Calculations on a neutral platinum self-interstitial in PtPdGeSi (#26) (32-atom cell) with DFT (r2SCAN) yield a maximum host-atom displacement of 0.368 Å.